When Lu2NiO4 (P21/c) is calculated with r²SCAN+U, the volume is 12.3 Å^3/atom.